Computed values

Crystal & Symmetry & System & Functional & Result \\
\hline
LaSbS₃ & P2₁/c, monoclinic & - & a fit to the RPA's screening (on r²SCAN's bands) & inverse screening length μ 1.26 Å⁻¹ \\
pyrite-type SiN₂ & - & P_Si & r²SCAN, against HSE06's band edges & donor ionization energy 1.81 eV; acceptor ionization energy ΔEA from the valence band edge 4.92 eV; ionization energy of the deepest defect level, measured from the nearer band edge 1.81 eV \\